Ru3RhAl4 (space group P4/mmm), (110) surface, 10.5 Å film
functional: SOGGA
density of states within about 0.2 eV of the Fermi energy: 0.798 states/eV per atom

RhNbSe₂Te₂ (space group Pm), two-dimensional crystal, 1 layer
functional: HSE06+D3(BJ)
calculated minimum direct band gap: 0.668 eV

Mg₄AuSn (space group R3̄m), Zn replacing Mg (10-fold site), 1 in 16
functional: HSE
substitution energy E_sub: 0.42 eV

Ba2MgF6 (space group P-3m1), neutral Li interstitial, 27-atom cell
functional: r²SCAN+D3(BJ)-ATM
calculated largest energy gap near the Fermi level: 8.341 eV
calculated occupied-unoccupied gap: 0.000 eV

InSnBi (space group I4mm), (100)-oriented surface, 9.0 Å film
functional: HSEsol
remark: doubtful
density of states within about 0.2 eV of the Fermi energy: 0.449 states/eV per atom

Sr₂PtPd₃Si₄ (space group C222)
functional: r²SCAN+D3(BJ)+SOC
density of states within about 0.4 eV of the Fermi energy: 0.450 states/eV per atom

Ba₂Cu₄Zn₅ (space group C2/m), (001)-oriented surface, 18.7 Å film
functional: GAM
remark: doubtful: it includes the strain energy of another functional's geometry
γ_surf: 0.53 J/m²

wurtzite CdO (space group P63mc), (11-20) surface, 9.1 Å film
functional: LDA
electron affinity χ: 5.72 eV